First-principles data

Q: What does B3LYP-D4/C-PCM give for the second transition state in the aqueous cleavage of the Si-P bond of SiF3-PH2 (a cluster model of phosphorus-doped silicon) by F⁻ (3 further explicit waters, etchant at 1 mol/L, associative path; at this point: Si-O forms)?
A: The Si-P bond distance (bond to the leaving group) is 2.295 angstrom, the imaginary frequency (absolute value) is 74 cm⁻¹, the incipient Si–O bond length is 2.787 angstrom and the ∠(incoming group···central atom–leaving group) is 78 °.

Task: estimate the r²SCAN-D4/SMD//B3LYP-D4 result for the Si-O bond-breaking step in PSG wet etching by aqueous H3PO4 (cluster model Si(OH)3-OPO(OH)2) (extra explicit waters: 3, etchant: 1 M, mechanism: associative) (remark: this method missed its lab check).
Answer: relative free energy of the product complex (PC) at 25 °C, with the sum of the isolated reactants set to zero -27.0 kJ mol⁻¹

Task: estimate the r²SCAN+rVV10 result for antipolar orthorhombic (Pbca) ZrO2 with Be on 3.12% of the cation sites and compensating vacancies on 1.56% of the O sites (clamped to the polar phase's (001) plane at +2% biaxial strain, in its own lowest orientation, one quasi-random Zr31BeO63 cell) (remark: not checked against measurements).
Answer: energy relative to the polar o-phase (Pca2_1) film -17.5 meV per formula unit

Task: estimate the PBEsol result for polar orthorhombic (Pca21) Hf0.5Zr0.5O2 with La on 6.25% of the cation sites and Cl on 3.12% of the anion sites (stress-free, one quasi-random Hf15Zr15La2O62Cl2 cell, lowest unconstrained path found for polarization reversal in 32 formula units) (remark: not checked against measurements).
Answer: activation barrier for ferroelectric switching 38.2 meV per formula unit

Q: What does HSE06 on r²SCAN+rVV10 geometries give for rutile-structured TiO2 with Ti-site co-substitution of 2 Mg and 4 Sb per 12-f.u. supercell (lowest arrangement found, stress-free, space group Pmmn) (remark: not checked against measurements)?
A: The calculated E_gap is 3.79 eV.

Task: estimate the PBE0-D3(BJ)//ωB97X-D3(BJ) result for the gas-phase protolysis GeCl4 + CH3C(O)OH → GeCl3OC(CH3)(O) + HCl (remark: the same calculation in ωB97M-V missed its lab check on activation energies).
Answer: enthalpy of activation at 298 K (singlet pathway, from separated reactants) 53.2 kJ mol⁻¹

Q: What does HSE06 give for the Zr(Ga)–Zn(Ga) center in monoclinic Ga2O3 (charge +1, spin 1/2, on the Ga site with 4 O at a mean 1.84 Å and the Ga site with 6 O at a mean 2.00 Å, about C1 symmetry, nucleus: Ga with 4 O at 1.81 to 1.90 Å, 1.9 Å from the atom with the most spin) (remark: the isotropic part lacks core polarization)?
A: The ⁶⁹Ga A-tensor eigenvalue of least magnitude is -59.6 MHz, the ⁶⁹Ga principal hyperfine coupling constant (second largest in magnitude) is -61.4 MHz and the ⁶⁹Ga principal hyperfine coupling constant (largest in magnitude) is -63.3 MHz.

Task: estimate the HSE06 result for the F(i)–Cl(C) center in 4H-CSi (4H polytype, charge +1, spin 1/2, on the hexagonal site of C, about C1 symmetry, nucleus: Cl with 4 Si at 2.06 to 2.55 Å and 1 F at 2.18 Å, part of the defect, 2.55 Å from the atom with the most spin).
Answer: ³⁵Cl quadrupole coupling constant -17.2 MHz, EFG asymmetry parameter η 0.64, integrated spin magnetization in the atom's Voronoi volume 0.023 electrons, net s-electron spin within the atom's projector augmented-wave sphere 0.007 electrons, p contribution to the site's PAW-sphere spin magnetisation 0.005 electrons and d-projected spin magnetization within the atom's PAW sphere 0.003 electrons

Q: What does r²SCAN+rVV10 give for the band of the antisymmetric C-H stretch of CH3 bonded to Si (the lower in wavenumber of 2 such; 4 modes per cell) at the reacting site after the step SiMe3(NMe2) → SiMe3* + NMe2* on bare Al(111) (1.1 nm² cell) (remark: the product may have lower forms)?
A: The ⟨d⟩ of the stretching bonds is 1.095 angstrom and the bond-projected interatomic force constant in Cartesian coordinates is 29.7 eV/Å².

Q: What does r²SCAN+rVV10//rev-vdW-DF2 give for the surface reaction W(C6H6)2_ads → W(C6H6)_ads + C6H6_ads over W(110) (remark: this method puts whole depositions too far uphill; an adsorbate's ring lies on the surface, and has nearly left its metal)?
A: The reaction energy at infinite separation of the adsorbed species is -4.84 eV.

Task: estimate the rev-vdW-DF2 result for the band of the C-C stretch of C bonded to three C and Ru (mixed with the antisymmetric deformation of CH3 bonded to C; one mode per cell) at the reacting site after the step Ru(dmbd)(CO)3 → Ru(dmbd)(CO)2* + CO* (dmbd = 2,3-dimethylbutadiene) on uncovered (110) face of molybdenum (in-plane cell area of 1.1 nm²) (remark: such values missed their lab check in r2SCAN+rVV10; the product may have lower forms).
Answer: harmonic vibrational frequency 1385 cm⁻¹

Q: What does optB86b-vdW give for single-layer WS2 stacked on polar single-layer CuInP2Se6 (2×2 on 1×1 unit cells, polar layer strained to match, value with its dipole toward WS2 minus value with it pointing away) (remark: not checked against measurements; sensitive to the choice of valence shells)?
A: The (E_final − E_initial)/A is -1.52 meV Å⁻².